When a bilayer of ZrSSe (S-Zr-Se from the bottom) in AbC AbC stacking (stacking order: bottom → top, anions: uppercase) is calculated with optB86b-vdW (remark: not checked against measurements), the valence band maximum relative to the vacuum above is -5.953 eV and the conduction band minimum relative to the vacuum above is -5.392 eV.
We ran DFT (PBEsol) on 2D α-In2Se3-like AlGaSe2Te with the bottom-to-top atomic sequence Se-Al-Te-Ga-Se (reversed form, fourfold metal above, in the cell of the polar form with fourfold metal below) (remark: not checked against measurements; the polar form is unstable) and found that its valence band maximum relative to the vacuum above is -4.099 eV and its conduction band minimum relative to the vacuum above is -4.025 eV.